| Crystal | Symmetry | Case | Method | Remark | Result |
|---|---|---|---|---|---|
| ordered Ge<sub>0.5</sub>Si<sub>0.5</sub>O<sub>2</sub> | Cmmm | uniaxial strain ε = -1.2% along [100] | r2SCAN | - | lowest optical phonon at the zone centre (negative if imaginary) 191.0 cm⁻¹; mean electronic relative permittivity 3.602 |
| TiFeLaCaO<sub>6</sub> | F-43m | - | PBEsol | doubtful | volume 10.9 Å³/atom |
| NiAs-type CrSb | P63/mmc | at 5 GPa | LDA | - | change in volume -4.128 % |
| RbFe2In9 | Cmmm | - | PBE | - | largest spin moment on one atom 1.690 μB |